Lu substituting for Sc (14-fold site) in Mg5Sc3 (Cmmm) (1 in 12) was studied in vdW-DF2, where its density of states within about 0.4 eV of the Fermi level equals 0.914 states/eV per atom.
Substitutional Au on the Ta site (site 1 of 2) in 4Hb-TaS2 (#194) (1 in 12) was studied in vdW-DF-C09, where its density of states within about 0.4 eV of the Fermi level equals 0.529 states/eV per atom.
Within revTPSS, V3Al2C (P4132) is found to have a density of states within about 0.4 eV of the Fermi level of 0.524 states/eV per atom.
Au substituting for Ag in La2AgCu (Pmn21) (1 in 8) was studied in r²SCAN, where its density of states within about 0.4 eV of the Fermi level equals 0.862 states/eV per atom.
Cl substituting for Se (3-fold site) in Cr4SbSe8 (R-3m) (1 in 16) was studied in GGA-PBEsol, where its density of states within about 0.4 eV of the Fermi level equals 0.348 states/eV per atom, its spin polarisation near the Fermi level equals 90.75 %, its net spin moment of the cell equals 23.03 μB and its largest spin moment on one atom equals 3.078 μB.
cubic Ta3Ni (#223) was studied in HSE, where its density of states within about 0.4 eV of the Fermi level equals 0.742 states/eV per atom.
Within HSE, TiPtAu (I4mm) is found to have a density of states within about 0.4 eV of the Fermi level of 0.303 states/eV per atom.
Ru substituting for Mn (site 1 of 3) in Li7Mn5O12 (P2/m) (1 in 10) was studied in GGA-PBEsol, where its density of states within about 0.4 eV of the Fermi level equals 0.286 states/eV per atom, its spin polarisation near the Fermi level equals -90.54 %, its net spin moment of the cell equals 23 μB and its largest spin moment on one atom equals 2.270 μB.
Within r2SCAN+rVV10, rhombohedral Sc2Mn3Al (#166) is found to have a density of states within about 0.4 eV of the Fermi level of 0.838 states/eV per atom.
orthorhombic Cr2WMoC4 (#25) was studied in r²SCAN, where its density of states within about 0.4 eV of the Fermi level equals 0.273 states/eV per atom.
Substitutional Zn on the Ga site (site 3 of 5) in rhombohedral Ga5N3P2 (#160) (1 in 15) was studied in GGA-PBEsol, where its density of states within about 0.4 eV of the Fermi level equals 0.081 states/eV per atom.
A neutral interstitial N atom in hexagonal Pt3Ag (#187) (36-atom cell) was studied in GGA-PBEsol, where its density of states within about 0.4 eV of the Fermi level equals 1.021 states/eV per atom.